Calculated properties

monoclinic Zr8CO3 (#12), neutral C_i, 36 atoms per supercell, pure elements as reference; DFT-LDA (remark: doubtful: it includes the strain energy of another functional's geometry); defect formation energy -1.95 eV
rhombohedral HfTaC2 (#166), neutral V_Ta, 28 atoms per supercell, pure elements as reference; DFT-LDA (remark: doubtful: it includes the strain energy of another functional's geometry); defect formation energy 7.02 eV
cubic TaRhNi4 (#216), neutral V_Rh, 24 atoms per supercell, pure elements as reference; r2SCAN meta-GGA; defect formation energy 2.61 eV
MgTiIrRh (F-43m), neutral Ti-on-Ir antisite, 32-atom cell, from the pure elements; SCAN+rVV10 (remark: doubtful: it includes the strain energy of another functional's geometry); defect formation energy 2.97 eV
cubic Ba2CuPoO6 (#225), neutral V_Po, 40 atoms per supercell, pure elements as reference; PET-MAD-S 1.6 (machine-learned potential); defect formation energy 7.22 eV
rhombohedral In6GaPAs6 (#160), neutral Ga_As (site 1 of 6), 42 atoms per supercell, pure elements as reference; HSE06 hybrid DFT (remark: doubtful: it includes the strain energy of another functional's geometry); defect formation energy 2.42 eV
InGa3Al3Sb7 (P1), neutral Sb vacancy (site 4 of 7), 28-atom cell, from the pure elements; r2SCAN meta-GGA; defect formation energy 3.28 eV
tetragonal NbPd6Cu (#123), neutral V_Pd (next to 4 Nb and 8 Pd), 32 atoms per supercell, pure elements as reference; PET-OMat-S (machine-learned potential); defect formation energy 1.70 eV
orthorhombic GaAl5P3Sb3 (#25), neutral Ga_P (site 2 of 2), 24 atoms per supercell, pure elements as reference; DFT-LDA (remark: doubtful: it includes the strain energy of another functional's geometry); defect formation energy 2.65 eV
tetragonal MnPd6Al (#123), neutral C_i, 32 atoms per supercell, pure elements as reference; SevenNet-l3i5 (machine-learned potential); defect formation energy 1.33 eV
TaPt6Ga (P4/mmm), neutral Ta vacancy, 32-atom cell, from the pure elements; HSE06 hybrid DFT (remark: doubtful: it includes the strain energy of another functional's geometry); defect formation energy 3.89 eV
orthorhombic V2TiMoS8 (#25), neutral Mo_V (site 1 of 2), 24 atoms per supercell, pure elements as reference; r2SCAN meta-GGA (remark: doubtful: it includes the strain energy of another functional's geometry); defect formation energy 0.54 eV
rhombohedral In4Ga2AlP7 (#160), neutral V_P (site 3 of 7), 42 atoms per supercell, pure elements as reference; HSE06 hybrid DFT (remark: doubtful: it includes the strain energy of another functional's geometry); defect formation energy 2.95 eV
orthorhombic La4As2TeS (#74), neutral V_La (next to 3 As, 1 S and 2 Te), 32 atoms per supercell, pure elements as reference; r2SCAN+SOC (remark: doubtful: it includes the strain energy of another functional's geometry); defect formation energy 3.18 eV
monoclinic PbCd3Se2Te2 (#6), neutral V_Te (next to 4 Cd), 32 atoms per supercell, pure elements as reference; vdW-DF-cx (remark: doubtful: it includes the strain energy of another functional's geometry); defect formation energy 2.98 eV
Pd3Al (P4/mbm), neutral Pd vacancy (13-fold site), 32-atom cell, Pd-rich; HSE06 hybrid DFT (remark: doubtful: it includes the strain energy of another functional's geometry); defect formation energy 1.74 eV